DFT results

Crystal & System & Theory & Remark & Impurity segregation energy with respect to the substitutional position in bulk Mo (negative = attractive) [eV] \\
\hline
Ru at the Σ3 (112)[1-10] symmetric tilt grain boundary in bcc Mo & substituting on the most open Mo site, one solute atom per 0.73 nm² & DFT-r2SCAN & this method missed its lab check & -0.39 \\